ScZn12(100) (space group I4/mmm), terminated by a half-occupied layer of Zn, with ScZn4 beneath by DFT-r2SCAN => work function 4.4 eV
NbNiB2 (space group Pnma), (100) surface, ending in 2 Ni over Nb by DFT-r2SCAN => work function 4.5 eV
PrRh2P2 (space group P4/nmm), (001) surface, ending in P over 2 Rh by DFT-r2SCAN => work function 4.8 eV
CoLa8Rh2Ru(001) (space group P2/m), terminated by a half-occupied layer of Rh, with 2 La beneath by DFT-r2SCAN => work function 3.1 eV